formula  symmetry  case  theory  result
Ga2 Y1 Zn2  I4/mmm, tetragonal  at 3 GPa  LDA (VWN)  DOS within ~0.2 eV of EF 0.248 states/eV per atom
Cl4 K1 Rb1 Ru1 S2  I-4m2, tetragonal  -  B3LYP  computed electronic band gap 1.71 eV
Ag2 Ba2 S5 Se1 Y2  Cm, monoclinic  using the Ba2La2Ag2SeS5 cell parameters  DFT-HSE06  computed lowest direct bandgap 2.236 eV
Au1 O1 Se1 Y1  P4/nmm, tetragonal  -  MACE-MPA-0 (machine-learned potential)  formation energy per atom -1.84 eV atom⁻¹